| Compound | Space group | System | measured | Theory | Remark | Result |
|---|---|---|---|---|---|---|
| AlGaBN3 | No. 156 | at 10 GPa | - | DFT (PBEsol) | - | calculated min. direct gap 3.535 eV |
| Na2GeWSe6 | No. 146 | - | - | DFT (PBEsol) | - | crystallographic density Dx 5.164 g/cm^3; average distance from each atom to its closest neighbor 2.526 angstrom; lattice parameter a 6.688 angstrom; c 19.33 angstrom; mean distance between the sodium site and the 6 closest atoms 2.996 angstrom |
| BAl5P6 | No. 8 | - | - | DFT (PBE) | - | crystallographic density Dx 2.388 g/cm^3; average distance from each atom to its closest neighbor 2.251 angstrom; lattice parameter a 14.03 angstrom; unit-cell edge length b 3.757 angstrom; c 9.091 angstrom; interaxial angle β in the conventional cell 105.8 degrees |
| PbK2GeO4 | No. 5 | - | - | DFT (PBEsol) | doubtful | directionally averaged hole effective mass (harmonic mean) 3.980 m0 |
| iron ditelluride | No. 194 | - | - | rev-vdW-DF2 | - | total DOS at the Fermi energy 0.831 states/eV per atom; spin polarization ratio near the Fermi energy -29.95 %; largest atomic spin magnetic moment 1.704 μ_B; structural energy difference relative to the Pnnm form 180.7 meV per atom |
| MgZnO2 | P-4m2 | +1.5% shear strain between [100] and [001] | Mg0.5Zn0.5O (alloy): band gap = 4.5 eV (film, metastable solid solution) | DFT-LDA | - | calculated bandgap 2.09 eV |
| yellow thallous iodide | - | - | band gap = 2.79 eV | GLLB-SC | - | calculated min. direct gap 3.622 eV |
| V2Zr4HfN7 | No. 8 | +2% biaxial strain in the (001) plane | - | DFT (PBE) | - | N(E) within ~0.4 eV of EF 0.445 states/eV per atom |
| Zr6CN5 | No. 12 | +1.5% biaxial strain in the (010) plane | - | DFT (PBE) | - | lattice parameter a 10.47 angstrom; unit-cell edge length b 4.589 angstrom; c 6.627 angstrom; crystallographic density Dx 6.916 g/cm^3; average distance from each atom to its closest neighbor 2.295 angstrom; shortest C–neighbor distance in the first coordination shell 2.295 angstrom |
| Hg5S4Se | No. 119 | - | - | PET-OMAD-S (machine-learned potential) | - | mean atomic volume 26.0 Å³ per atom |
| calcium hydride iodide | - | 2D sheet, on the lattice of CaHBr | - | DFT (PBEsol) | - | electron effective mass 0.42 m0 |
| AlGaPSb | No. 156 | - | - | r2SCAN meta-GGA | - | calculated bandgap 0.67 eV |